- tetragonal Al3NiPt4 in I4/mmm: HSEsol (remark: doubtful: the cell and its end members may not have kept one structure) formation energy referenced to the P4/mmm phases of NiPt and AlPt -86.61 meV per atom